Simulation summary

diamond-cubic Ge, complex formed by a substitutional sulfur atom and a monovacancy / HSE06 / pair binding energy (positive means attraction) for EF at the VBM: 1.80 eV / pair binding energy (positive means attraction) for EF at midgap: 2.31 eV / pair binding energy (positive means attraction) for EF at the CBM: 2.09 eV / pair binding energy (positive means attraction) for neutral pair from neutral constituents: 2.53 eV